Compound & Symmetry & Method & Remark & Result \\
\hline
Ac2 Mg1 Mo1 O6 & P1̄ & r2SCAN+U & - & minimum molybdenum–oxygen bond distance d_min 2.01 Å; minimum magnesium–oxygen bond distance d_min 2.06 Å; minimum actinium–oxygen bond distance d_min 2.53 Å \\
Cl8 Sr2 Tl1 Y1 & P2/m & r2SCAN+rVV10 shifted to the HSE06 gap & - & refractive index extrapolated to infinite wavelength 1.73; high-frequency relative permittivity 2.98; refractive index at a wavelength of 589 nm 1.76; long-wavelength birefringence 0.041; refractive-index anisotropy at 589 nm 0.045; Abbe coefficient 35 \\
BaNi5 & P6/mmm & r²SCAN & - & minimum Ni–Ni interatomic distance 2.44 Å; minimum barium–nickel bond distance d_min 2.97 Å \\
Ba1 Na2 Np2 O7 & I4/mmm & r2SCAN shifted to the HSE06 gap & - & n⊥c (λ = 589 nm) 2.09; real part of the refractive index for E ∥ c at 589 nm 2.05 \\
Dy1 K2 Se4 Tm1 & P2/m & r2SCAN+rVV10 shifted to the HSE06 gap & - & refractive index extrapolated to infinite wavelength 2.28; high-frequency relative permittivity 5.20; refractive index at a wavelength of 589 nm 2.42; long-wavelength birefringence 0.122; refractive-index anisotropy at 589 nm 0.168; absorption threshold for vertical transitions at α = 1 μm⁻¹ 3.55 eV \\
Br1 Cd1 F1 & P2₁/m & r2SCAN+rVV10 & - & E_form -1.7 eV atom⁻¹ \\
Hf1 S5 Sr2 Zn1 & Cmc2₁ & r²SCAN & - & effective electron mass in the a direction 0.23 m₀; effective electron mass in the c direction 0.97 m₀; electron effective mass along the b axis 4.9 m₀ \\
Cd2 Mg1 O8 P2 & P1̄ & r²SCAN & - & average Mg Bader charge 1.78 e; average Cd Bader charge 1.43 e; average P Bader charge 3.87 e; average O Bader charge -1.55 e \\
H1 I2 Rb3 & P3̄m1 & r2SCAN+SOC & - & spin-orbit-induced spin splitting in the valence band 0.00 meV; valence-band spin-splitting coefficient α 0.00 eV Å; magnitude of the conduction-band spin splitting 0.00 meV; spin-splitting coefficient αCB 0.00 eV Å \\
Cu1 Sc1 Se2 & P3m1 & r²SCAN & - & minimum copper–selenium bond distance d_min 2.39 Å; minimum scandium–selenium bond distance d_min 2.67 Å \\
MnFe2NiN & P4/mmm & r²SCAN & - & calculated band gap Eg 0.0 eV \\
Ba1 Cu1 Er1 Se1 Te2 & Cmcm & HSE & 4f levels left out & calculated band gap Eg 1.2 eV \\
Ba1 Ga1 Li1 O3 & Cmcm & HSE & - & calculated smallest direct band-gap energy Eg,dir 4.89 eV; calculated band gap with SOC 4.89 eV \\
Al1 Fe8 Ta3 & P3m1 & r²SCAN & - & cell volume per atom 13 A^3/atom \\
B1 Ga1 Pt6 Sr2 & R3̄m & r²SCAN & - & unscreened Drude plasma energy 3.61 eV; smallest principal Drude plasma energy ħω_p 2.94 eV; lowest bulk plasmon energy 12.28 eV; plasmonic quality factor −ε1/ε2 at 633 nm 0.12; fraction of incident sunlight absorbed by an opaque specimen 44 %; visible light transmittance of a 10 nm film 23 % \\
ZnMn2O4 & I41/a & r2SCAN+U & - & minimum manganese–oxygen bond distance d_min 1.91 Å; minimum zinc–oxygen bond distance d_min 1.98 Å \\
Al3 La2 Ru2 & C2/m & r²SCAN & - & imaginary part of the dielectric constant due to interband transitions at 3 eV 14; imaginary part of the dielectric constant due to interband transitions at 5 eV 6.9 \\
P1 Zn1 Zr2 & P2₁/m & r²SCAN & - & resistivity × MFP, worst axis 43.2 ×10⁻¹⁶ Ω m² \\
PbBi2O6 & P42/mnm & r²SCAN & - & CIELAB lightness L* 46; CIE a* -2; CIE b* -6; chroma C* 6 \\
Gd2LuSbO7 & Imma & r²SCAN & - & per-atom electron population of the occupied Gd(5d) states 1.1; normalized first moment of the occupied Gd 5d projected density of states about the VBM -3.00 eV; per-atom electron population of the occupied Gd(4f) states 7.1; normalized first moment of the occupied Gd 4f projected density of states about the VBM -3.10 eV; per-atom electron population of the occupied Lu(5d) states 1.2; normalized first moment of the occupied Lu 5d projected density of states about the VBM -3.00 eV \\
Co1 Ir1 Si2 V2 & Pm & r²SCAN & - & per-atom electron population of the occupied V(3d) states 3.9; normalized first moment of the occupied V 3d projected density of states about the VBM -1.79 eV; per-atom electron population of the occupied Co(3d) states 7.9; normalized first moment of the occupied Co 3d projected density of states about the VBM -2.13 eV; per-atom electron population of the occupied Ir(5d) states 8.0; normalized first moment of the occupied Ir 5d projected density of states about the VBM -3.65 eV \\
Ag2 S6 Sc1 Ti2 & P3̄1m & r²SCAN & - & resistivity × MFP, worst axis 328 ×10⁻¹⁶ Ω m² \\
Ca1 Rh1 Zn11 & C2/m & r²SCAN & - & imaginary part of the dielectric constant due to interband transitions at 3 eV 13; imaginary part of the dielectric constant due to interband transitions at 5 eV 5.3 \\
Co1 Sc1 Zr2 & Pnma & r²SCAN & - & Sc-site Vzz -2.27 ×10²¹ V/m²; asymmetry parameter η of the Sc EFG tensor 0.45; Sc quadrupolar coupling constant CQ (absolute value) 12.1 MHz; highest Sc NQR frequency 2.53 MHz; Zr-site Vzz 4.93 ×10²¹ V/m²; asymmetry parameter η of the Zr EFG tensor 0.92 \\